Computed values

Crystal	Space group	Case	Theory	Near-Fermi-level density of states (DOS, window half-width ≈ 0.2 eV) [states/eV per atom]
Re1 Se1 Te1	-	2D sheet	GGA-PBE	0.783
Hg2 Li4 Ni1 Sn1	R3m, no. 160	+0.8% axial strain in the [0001] direction	WC	0.341